We ran rMS-RPBEl on Tl substituting for Al in Pt4Pd3Al (space group C2/m) (1 in 4) (remark: doubtful: it includes the strain energy of another functional's geometry) and found that its substitution energy is 3.17 eV.
When a Se-for-Te substitution (SeTe) in Ag₂SSnTe₂ (space group Cm, monoclinic) (1/12 substitution) is calculated with PET-OMAD-S (machine-learned potential), the substitution energy is -0.26 eV.
We ran SOGGA on a Te-for-Se substitution (TeSe) (site 2 of 3) in GaLa₃MnSe₇ (space group P6₃, hexagonal) (1/28 substitution) (remark: not the ground state; doubtful: it includes the strain energy of another functional's geometry) and found that its substitution energy is 0.80 eV.
When an In-for-Mo substitution (InMo) (site 3 of 3) in Mo₃S₅Se₃Ti (space group Cm, monoclinic) (1/6 substitution) is calculated with PET-OMat-S (machine-learned potential) (remark: doubtful: it includes the strain energy of another functional's geometry), the substitution energy is 3.06 eV.
When a vanadium-for-Ti substitution in Ge₄MoTi (space group C2/m, monoclinic) (1/6 substitution) is calculated with MACE-MPA-0 (machine-learned potential), the substitution energy is 0.51 eV.
We ran r2SCAN+rVV10 on Pb substituting for Bi in MoBiF6 (space group R-3) (1 in 4) and found that its substitution energy is -0.40 eV.
We ran r2SCAN+D4 on a Se-for-Te substitution (SeTe) in Cu₂S₂SiTe₂Zn (space group C2, monoclinic) (1/8 substitution) and found that its substitution energy is -0.55 eV.
When a N-for-O substitution (NO) in anti-K2NiF4-type Bi₂Ca₄O (1/5 substitution) is calculated with SevenNet-0 (machine-learned potential), the substitution energy is 3.69 eV.
When Ag substituting for Au (next to 12 Au) in NiAu3 (space group P4/mmm) (1 in 24) is calculated with r2SCAN+SOC (remark: doubtful: it includes the strain energy of another functional's geometry), the substitution energy is -0.20 eV.
When an In-for-Cd substitution (InCd) (site 3 of 4) in Cd₄MgS₈Zn₃ (space group Pm, monoclinic) (1/8 substitution) is calculated with hybrid DFT (HSE06) (remark: doubtful: it includes the strain energy of another functional's geometry), the substitution energy is 1.27 eV.
We ran DFT (r2SCAN) on a B-for-Ge substitution (BGe) (site 3 of 10) in Ge₅Sn₂ (space group Cm, monoclinic) (1/30 substitution) and found that its substitution energy is 0.79 eV.
When Cl substituting for F (site 2 of 3) in CrF5 (space group C2/c) (1 in 30) is calculated with rVV10, the substitution energy is 1.81 eV.
When a Zr-for-La substitution (ZrLa) in FeLaRuSi₂ (space group I4̄m2, tetragonal) (1/5 substitution) is calculated with rSCAN (remark: doubtful: it includes the strain energy of another functional's geometry), the substitution energy is 0.79 eV.
We ran PET-MAD-S 1.6 (machine-learned potential) on a Nb-for-Hf substitution (NbHf) in CuHfInNi (space group P3̄m1, trigonal) (1/8 substitution) and found that its substitution energy is 0.96 eV.
When a Te-for-Se substitution (TeSe) in wurtzite magnesium selenide (space group P6₃mc, hexagonal) (1/18 substitution) is calculated with MACE-MPA-0 (machine-learned potential), the substitution energy is 0.84 eV.
When a Ga-for-Zn substitution (GaZn) (site 5 of 5) in CdSe₄Te₂Zn₅ (space group Cm, monoclinic) (1/15 substitution) is calculated with DFT (r2SCAN) (remark: doubtful), the substitution energy is 1.31 eV.
When a Cl-for-I substitution (ClI) in BrHIK (space group Pm, monoclinic) (1/8 substitution) is calculated with DFT (r2SCAN), the substitution energy is -0.79 eV.
When a Re-for-Lu substitution (Re(Lu)) in LuVO₄ (lutetium orthovanadate) (space group C2/c, monoclinic) (1/4 substitution) is calculated with DFT (r2SCAN), the substitution energy is 9.07 eV.
We ran DFT-PBEsol on a Cd-for-In substitution (CdIn) in AsInS₄ (space group I4̄, tetragonal) (1/5 substitution) and found that its substitution energy is 1.36 eV.
When a Ti-for-Ca substitution (TiCa) (next to 12 Al and 4 Ca) in Al₈Ca₃Y (space group P3m1, trigonal) (1/9 substitution) is calculated with MACE-MPA-0 (machine-learned potential), the substitution energy is 0.79 eV.
We ran DFT-PBEsol on a Nb-for-Mo substitution (NbMo) in Cs₃F₃MoO₃ (space group R3, rhombohedral) (1/4 substitution) and found that its substitution energy is 0.26 eV.
We ran MACE-MPA-0 (machine-learned potential) on a Mn-for-Sn substitution (MnSn) in Sn₃Ti₅ (space group P6₃/mcm, hexagonal) (1/12 substitution) and found that its substitution energy is 0.96 eV.
We ran hybrid DFT (HSE06) on Ti substituting for Sc in ScZn2 (space group P-62m) (1 in 9) and found that its substitution energy is 0.85 eV.
When an In-for-Ge substitution (InGe) in CaGeNi (space group P4/nmm, tetragonal) (1/8 substitution) is calculated with PET-OMat-S (machine-learned potential), the substitution energy is 0.66 eV.